Computed values

- amorphous SiO2 with 4.1 OH per nm², reaction O-H* + (O)2Al(OiPr)* → (O)3Al* + iPrOH (later ligand exchange; following O-H* + AlMe2(OiPr) → O-AlMe(OiPr)* + CH4 and then O-H* + O-AlMe(OiPr)* → (O)2Al(OiPr)* + CH4; the grafted Al is bonded to two O, one OH and one Si of the surface), 1.45 nm² cell: ωB97M-V//r2SCAN+rVV10 (remark: r2SCAN+rVV10 missed its lab check on barriers; one patch of a glass that a learned potential made) activation barrier 0.60 eV, reverse barrier (from the adsorbed products) 0.42 eV, overall barrier (largest rise from any state to a later one, desorption included) 2.44 eV
- otherwise hydrogen-covered silicon (001)-(2×1) surface with SB steps in the rebonded configuration, reaction H2O(g) → OH* + H* (dissociative adsorption) at the two atoms of the upper terrace's last dimer (bare Si and bare Si), 4.73 nm² surface cell: HSE06-D3(BJ)//r2SCAN+rVV10 with a ωB97M-V cluster correction (remark: r2SCAN+rVV10 missed its lab check on barriers) activation barrier (from the adsorbed state) 0.29 eV, transition-state energy (relative to the separated reactants) -0.43 eV, reverse barrier 2.36 eV